Compound & Symmetry & Method & Formation energy [eV atom⁻¹] \\
\hline
PbPd$_{6}$Sb & Cm, No. 8 & DFT (PBEsol) & -0.35 \\